C40 niobium disilicide (P6_422, hexagonal); r²SCAN; formation energy from the elements -0.54 eV per atom [measured: formation enthalpy = -32.1 kcal/mol (298 K)]
Co3Ge (Pm-3m, cubic); r²SCAN; volume per atom 11.6 Å³ per atom
Tl4CdF6 (I4/mmm); HSEsol; formation energy from the elements -1.85 eV per atom
V2Al4O11 (P321, trigonal); r2SCAN+rVV10; shear modulus G 55.3 GPa; Young's modulus (Y) 133 GPa
CsGeSbS4 (P2_1, monoclinic); PBE; volume per atom 31.5 Å³ per atom
SrLuCuSe3 (Cmcm); r²SCAN; ρ 6.56 g/cc; signed distance to the hull of all other phases (positive above) -31 meV per atom; crystal binding energy relative to isolated atoms 4.69 eV per atom
Ta3GdO2N4 (Amm2, orthorhombic); PBE; ρ 9.39 g/cc; signed distance to the hull of all other phases (positive above) 348 meV per atom; crystal binding energy relative to isolated atoms 7.01 eV per atom; density of states at the Fermi energy 0.34 per eV per atom
ThTl2OF4 (Amm2, orthorhombic); r²SCAN; ρ 7.84 g/cc; signed distance to the hull of all other phases (positive above) 105 meV per atom; crystal binding energy relative to isolated atoms 5.10 eV per atom